europium germanide (Eu3Ge5) (P-62m), (10-10) slab by r2SCAN (remark: on the EuGe side of (10−10), N next to Eu, H to Eu and Ge) -> activation barrier E_a for NH3(ads) dissociation calculated with the r2SCAN functional 0.91 eV, energy of the NH3 dissociation transition state with the r2SCAN functional -0.093 eV
Pr4Sb3Se (P2/c), (10-1) surface by r2SCAN (remark: on (10−1), N next to Pr, H to Pr and Sb) -> activation barrier E_a for NH3(ads) dissociation calculated with the r2SCAN functional 1.70 eV, r²SCAN barrier height E_b for dissociative chemisorption of gaseous NH3 0.78 eV, r2SCAN energy of NH3 fragments coadsorbed on neighboring sites 0.63 eV, energy of the NH3 dissociation transition state with the r2SCAN functional 0.777 eV
praseodymium copper germanide (PrCuGe2) (Cmcm), (131) slab by r2SCAN (remark: on (131), N next to Pr, H to Ge and Pr) -> activation barrier E_a for NH3(ads) dissociation calculated with the r2SCAN functional 1.42 eV, r²SCAN barrier height E_b for dissociative chemisorption of gaseous NH3 0.52 eV, energy of the NH3 dissociation transition state with the r2SCAN functional 0.516 eV
Nb3GeC(130) (Cmcm) by r2SCAN (remark: on (130), next to Nb) -> activation barrier E_a for NH3(ads) dissociation calculated with the r2SCAN functional 0.98 eV, r2SCAN energy of NH3 fragments coadsorbed on neighboring sites -1.45 eV, energy of the NH3 dissociation transition state with the r2SCAN functional -0.089 eV
intermetallic TiNbAl6(112) (P4/mmm) by r2SCAN (remark: on (112), next to Ti) -> activation barrier E_a for NH3(ads) dissociation calculated with the r2SCAN functional 1.05 eV, energy of the NH3 dissociation transition state with the r2SCAN functional -0.056 eV
samarium cobalt germanide (SmCoGe2) (Cmcm), (131) slab by r2SCAN (remark: on (131), nearest to Co) -> activation barrier E_a for NH3(ads) dissociation calculated with the r2SCAN functional 0.85 eV, r2SCAN energy of NH3 fragments coadsorbed on neighboring sites -1.24 eV, energy of the NH3 dissociation transition state with the r2SCAN functional -0.148 eV
Zr2Zn3Al (Pmm2), (111) surface by r2SCAN (remark: on the ZnAl side of (111), N next to Zr, H to Zn and Zr) -> activation barrier E_a for NH3(ads) dissociation calculated with the r2SCAN functional 0.93 eV, energy of the NH3 dissociation transition state with the r2SCAN functional -0.345 eV
Ti3CN2 (Immm), (010) surface by r2SCAN (remark: on (010), N next to Ti, H to C and Ti) -> activation barrier E_a for NH3(ads) dissociation calculated with the r2SCAN functional 1.03 eV, r²SCAN barrier height E_b for dissociative chemisorption of gaseous NH3 0.31 eV, energy of the NH3 dissociation transition state with the r2SCAN functional 0.31 eV